Simulation summary

At the DFT-PBEsol level, tetragonal Mg₂ScPd₃ (P4/mmm) shows a density of states within about 0.2 eV of the Fermi energy of 0.468 states/eV per atom.